1. PhEt adsorbed on Mo(110), PhEt: ethylbenzene: rev-vdW-DF2 (remark: this method missed its lab check on binding energies) harmonic Gibbs free energy of adsorption at 10 Pa and 200 °C -1.34 eV, harmonic Gibbs free energy of adsorption at 10 Pa and 300 °C -1.05 eV, harmonic Gibbs free energy of adsorption at 10 Pa and 400 °C -0.77 eV